DFT results

the reaction Ir(cod)(Cp)* → Ir(cyclo[CCH2CH2CHCHCH2CH2CH])(Cp)* + H* on Ir(111) precovered with 7.4 O per nm², 1.61 nm² cell, cod: 1,5-cyclooctadiene by optB88-vdW//rev-vdW-DF2 (remark: the same calculation in rev-vdW-DF2 missed its lab check on clean surfaces' barriers; the barrier may be too high, as the path starts above the reactants' lowest state) → activation energy (E<sub>a</sub>) relative to the adsorbed reactant state 1.52 eV, transition-state energy relative to that on the clean surface, both referenced to the gas phase 0.52 eV
CH<sub>3</sub>CH<sub>2</sub>I* → CH<sub>3</sub>CHI* + H*, Rh(111), 2.5 Me-amd nm⁻² precoverage, 1.57 nm² cell, Me-amd: N,N'-dimethylacetamidinate by r²SCAN+rVV10//rev-vdW-DF2 (remark: the same calculation in rev-vdW-DF2 missed its lab check on clean surfaces' barriers; the barrier may be too high, as the path starts above the reactants' lowest state; the slab's lower magnetic state isn't used) → activation energy (E<sub>a</sub>) relative to the adsorbed reactant state 1.00 eV, E<sub>a</sub> of the reverse step, with the products adsorbed apart as the reference 0.69 eV